DFT results

According to DFT-PBEsol, tetragonal Rh₅Ag₂ in I4/mmm, #139 (+3% axial strain in the [001] direction) has a near-Fermi-level density of states (DOS, window half-width ≈ 0.2 eV) of 1.145 states/eV per atom, a strain energy of 7.556 meV per atom and a uniaxial stress σ (positive in tension) of 5.613 GPa.

According to DFT-HSE06, A15 Ta3Si in Pm-3n has a near-Fermi-level density of states (DOS, window half-width ≈ 0.4 eV) of 0.780 states/eV per atom and a highest Gamma-point phonon wavenumber of the calculated cell of 259.4 cm^-1.

At the PET-OMAD-S (machine-learned potential) level, Ba3P2 in P-3m1 shows a lowest q = 0 optical phonon frequency ν_opt (minus sign if imaginary) of 68.53 cm^-1.

According to mBEEF, Ca4ClF7 in Pm has a V/N of 16 Å3/atom.

According to DFT-PBEsol, rhombohedral TiIn₂ZnO₆ in R3, #146 (-3% axial strain in the [0001] direction) has a strain energy of 4.897 meV per atom and a uniaxial stress σ (positive in tension) of -4.569 GPa.

According to HISS, trigonal NiIr₂ in P-3m1, #164 (+2% axial strain in the [11-20] direction) has a calculated band-gap energy of 0.0 eV.

At the DFT-r2SCAN level, orthorhombic Al₃Ta₂Si in Fmmm, #69 shows a near-Fermi-level density of states (DOS, window half-width ≈ 0.2 eV) of 0.279 states/eV per atom.

At the vdW-DF2 level, Sn4SSeTe2 in R-3m shows a lowest q = 0 optical phonon frequency ν_opt (minus sign if imaginary) of -75.22 cm^-1.

According to DFT-PBEsol, tetragonal HgRh₂Nb in I4/mmm, #139 (biaxial ε∥ = -1%, (001) plane) has a near-Fermi-level density of states (DOS, window half-width ≈ 0.2 eV) of 0.422 states/eV per atom, a Fermi-surface average of vF of 5.787 10⁵ m/s, a strain energy of 2.435 meV per atom and an average in-plane normal stress (+ tensile, − compressive) of -2.448 GPa.

According to PET-OMat-S (machine-learned potential), rhombohedral Ga₂Mg₆Ca₃Sr in R3m, #160 has a modulus of rigidity (Hill average) of 14.10 GPa, a Young's modulus (Voigt–Reuss–Hill average) of 36.31 GPa, a highest Gamma-point phonon wavenumber of the calculated cell of 309.0 cm^-1, a mixing energy relative to Ca₂Mg₃Ga and Sr₂Mg₃Ga in the R-3m structure of 1.791 meV per atom, a Poisson's ratio (Voigt–Reuss–Hill average) of 0.288 and a longitudinal acoustic velocity (polycrystalline average) of 4.310 km s⁻¹.

According to DFT-r2SCAN, orthorhombic Ir₃V in Pmmn, #59 has an intrinsic resistivity at 300 K of 24 micro-ohm cm.

At the PBEsol+DMFT level, tetragonal Al₄NiAg₃ in P4/mmm, #123 shows a largest lasting magnetic moment of any d shell in the paramagnetic regime of 0.000 μB, a maximum short-time (τ = 0) d-shell moment of 0.907 μB and a quasiparticle mass enhancement of 1.024.

According to DFT-PBEsol, CrGa in P213 (remark: not the ground state; doubtful; without LO-TO splitting) has a top zone-centre optical mode of 334 cm^-1.

At the PET-OMAD-S (machine-learned potential) level, Ca4Ag in I4/m shows a modulus of rigidity (Hill average) of 12.36 GPa, a Young's modulus (Voigt–Reuss–Hill average) of 31.42 GPa, an elastic constant C11 of 34.02 GPa, an elastic constant C12 of 14.91 GPa, an elastic constant C13 of 16.01 GPa and an elastic constant C33 of 46.10 GPa.

According to DFT-PBEsol, monoclinic Sn₃Si₆C in Cm, #8 has a formation energy of 0.3 eV/atom.

According to LAK, monoclinic InScN₂ in C2/m, #12 has a calculated Eg^dir of 2.080 eV.

At the SevenNet-l3i5 (machine-learned potential) level, tetragonal WCaO₄ in I4₁/a, #88 (-3% axial strain in the [001] direction) shows a lowest q = 0 optical phonon frequency ν_opt (minus sign if imaginary) of 74.08 cm^-1.

At the SOGGA level, rhombohedral Ag₂MgBa in R-3m, #166 shows a near-Fermi-level density of states (DOS, window half-width ≈ 0.2 eV) of 0.534 states/eV per atom and a Fermi-surface average of vF of 5.811 10⁵ m/s.

According to PBEsol+D3, cubic AgTeF₆ in Fm-3m, #225 has a near-Fermi-level density of states (DOS, window half-width ≈ 0.2 eV) of 0.168 states/eV per atom.

At the AM05 level, SrCuO6I in P312 (-0.75% uniaxial strain along [1-100]) shows a V/N of 14 Å3/atom.

At the optB88-vdW level, tetragonal Mg₅Se₂Te₃ in I-4m2, #119 (-0.8% axial strain in the [001] direction) shows a calculated band-gap energy of 2.2 eV.

At the PET-OMAD-S (machine-learned potential) level, Cd2MgSeTe2 in C2 shows a formation energy of -0.5 eV/atom.

According to PBEsol+DMFT, tetragonal Mn₂GeS₄ in I-42m, #121 (lattice fixed to that of Mn₂GeSe₄) has a largest lasting magnetic moment of any d shell in the paramagnetic regime of 4.736 μB and a maximum short-time (τ = 0) d-shell moment of 4.764 μB.

According to BLYP, tetragonal Zn₂TiZrSi₄ in P4mm, #99 has a near-Fermi-level density of states (DOS, window half-width ≈ 0.2 eV) of 0.366 states/eV per atom.

At the r2SCAN+SOC level, cubic AgAlY₂ in Fm-3m, #225 shows a near-Fermi-level density of states (DOS, window half-width ≈ 0.2 eV) of 0.614 states/eV per atom and a Fermi-surface average of vF of 3.386 10⁵ m/s.

At the N12 level, monoclinic Ga₂Al₂In₃SbAs₆ in Cm, #8 shows a mixing energy relative to In₃Ga₄SbAs₆ and In₃Al₄SbAs₆ in the Cm structure of -1.046 meV per atom.

At the DFT-PBEsol level, tetragonal RuMo₂Ti in I4/mmm, #139 (lattice fixed to that of TiTa₂Ru) shows a 300 K lattice-scattering resistivity in the basal plane of 31.04 micro-ohm cm, a phonon-limited electrical resistivity ρc at 300 K of 48.65 micro-ohm cm, an electron-phonon coupling constant λ of 0.507 and an electron mean free path λ (300 K) of 5.627 nm.

According to DFT-PBEsol, monoclinic Mg₄PbTeS₂Se₂ in Cm, #8 has a formation energy of -1.1 eV/atom.

At the DFT-r2SCAN level, orthorhombic GaRuMg in Cmcm, #63 shows an intrinsic resistivity at 300 K of 28 micro-ohm cm.

According to DFT (LDA), tetragonal AuNiTa₂ in P4mm, #99 has a near-Fermi-level density of states (DOS, window half-width ≈ 0.2 eV) of 0.686 states/eV per atom and a Fermi-surface average of vF of 2.859 10⁵ m/s.

According to DFT-r2SCAN, cubic BaPbO3 in Pm-3m has a density of 8.243 g/cc, a mean nearest-neighbor separation of 2.324 Å, a lattice parameter along the a axis of 4.292 Å and an average distance from the Pb site to its 6 nearest neighbors of 2.146 Å. Measurements on BaPbO3 (Pm-3m) find a density of 8.3 g/cm³ (perovskite) and a = 4.273 Å (cubic perovskite).

According to SOGGA, Mg2LaAs2 in P-3m1 (remark: without LO-TO splitting) has a top zone-centre optical mode of 278 cm^-1.